PBEsol+SOC predicts that Cu2C in #225 has a mean density of states in a window of roughly ±0.2 eV centred on E_F of 0.495 states/eV per atom and an average Fermi velocity of 6.742 10⁵ m/s.
LDA gives Pd2Cu3In in #189 a mean density of states in a window of roughly ±0.2 eV centred on E_F of 0.361 states/eV per atom.
PET-OMat-S (machine-learned potential) predicts that MgZrIrCu in #216 has a cell volume per atom of 16.5 A^3/atom.
PET-OMAD-S (machine-learned potential) gives TaW7 in P4/mmm a min. optical phonon freq. at Γ (imag. as negative) of 125.0 cm⁻¹.
PBEsol predicts that ScMnRh2 in #123 has a mean density of states in a window of roughly ±0.4 eV centred on E_F of 0.504 states/eV per atom, a spin polarisation of the electronic states near the Fermi level of 45.65 % and a largest atomic spin magnetic moment of 3.662 μ_B.
PBEsol gives TiW in #25 a formation energy from the elements of 0.04 eV/atom.
HSE06 gives PdAl3 in P21/m (remark: doubtful: the k-mesh, or the interpolation on it, may be too coarse) a mean density of states in a window of roughly ±0.2 eV centred on E_F of 0.229 states/eV per atom.
BEEF-vdW gives Ta3Ni in #223 (remark: doubtful: the average over energy may be far from the value at the Fermi level itself, and can even change the other way) a mean density of states in a window of roughly ±0.4 eV centred on E_F of 1.042 states/eV per atom.